Simulation summary

[r2SCAN meta-GGA] KBa2O6Br (R-3), on the lattice of KBa2O6I: median of the optical transition energies = 8.996 eV
[LAK] monoclinic barium strontium bismuth oxide (BaSrBi2O6) (Cm): median of the optical transition energies = 4.199 eV
[GGA-PBEsol] Na2HCl (P4/mmm): median of the optical transition energies = 6.914 eV
[r2SCAN meta-GGA] tetragonal lead orthogermanate (I4/mmm): median of the optical transition energies = 6.426 eV
[DSH] tetragonal calcium fluoride hydride (P4/nmm): median of the optical transition energies = 12.46 eV
[AM05] trigonal Hg1 S5 Se1 Zn5 (P3m1), [0001] axis strained uniaxially by -2.4%: median of the optical transition energies = 5.620 eV
[GGA-PBEsol] orthorhombic magnesium gallium tin nitride (MgGa2SnN4) (Pmm2): median of the optical transition energies = 5.789 eV, ΔE vs. I-42m order = 42.22 meV/atom
[SCAN] TlI-type tin(II) sulfide, [010] axis strained uniaxially by -0.8%: median of the optical transition energies = 2.755 eV
[r2SCAN meta-GGA] MgMoO4 (P4/nbm): median of the optical transition energies = 6.942 eV
[DFT-LDA] cubic magnesium telluride (F-43m), -4.5% axial strain along [111] at fixed cross-section: median of the optical transition energies = 4.947 eV, ΔE vs. the undeformed cell = 12.97 meV/atom, σ (uniaxial, tension positive) = -2.827 GPa
[TASK] rhombohedral Cl6 Cs1 I1 (R-3), (0001)-plane biaxial strain: -4.5%: median of the optical transition energies = 5.663 eV
[GGA-PBEsol] monoclinic Ag4 C4 N4 S1 Te3 (Pm), (001) plane strained biaxially by +4.5%, remaining dimensions unchanged: median of the optical transition energies = 5.047 eV, ΔE vs. the undeformed cell = 8.555 meV/atom, mean in-plane stress (negative in compression) = 1.247 GPa
[GGA-PBEsol] orthorhombic ZGP (Aem2): median of the optical transition energies = 3.587 eV, ΔE vs. I-42d order = 31.51 meV/atom
[BEEF-vdW] cubic silver(I) phosphate (P-43n): median of the optical transition energies = 7.045 eV
[r2SCAN meta-GGA] cubic antiperovskite Ca3GeO (Pm-3m), (001)-plane biaxial strain: +2% (remark: doubtful): median of the optical transition energies = 2.326 eV
[r2SCAN meta-GGA] monoclinic B2 Cu2 S3 Se1 (Pc), [100] axis strained uniaxially by +1.5%: median of the optical transition energies = 5.631 eV, ΔE vs. the undeformed cell = 1.700 meV/atom, σ (uniaxial, tension positive) = 2.535 GPa
[r2SCAN meta-GGA] trigonal Ba1 O6 Sb1 Ta1 (P312): median of the optical transition energies = 9.324 eV
[rev-vdW-DF2] InZnI3 (C2/m): median of the optical transition energies = 4.717 eV
[r2SCAN meta-GGA] monoclinic cadmium metaniobate (C2/m), (001)-plane biaxial strain: -2.4%: median of the optical transition energies = 7.862 eV, ΔE vs. the undeformed cell = 11.76 meV/atom, mean in-plane stress (negative in compression) = -5.626 GPa
[rev-vdW-DF2] SnGeO2 (Pc): median of the optical transition energies = 4.662 eV
[r2SCAN meta-GGA] cubic Zr4Au4AlGa3 intermetallic (P-43m): median of the optical transition energies = 2.670 eV
[r2SCAN meta-GGA] tetragonal F1 Sb1 Yb1 Zn1 (P4/nmm) (remark: 4f levels left out): median of the optical transition energies = 4.123 eV
[r2SCAN meta-GGA] cubic hafnium ruthenium iron germanide (HfRuFeGe) (F-43m): median of the optical transition energies = 2.514 eV
[GGA-PBEsol] orthorhombic calcium metaborate (Cccm): median of the optical transition energies = 12.87 eV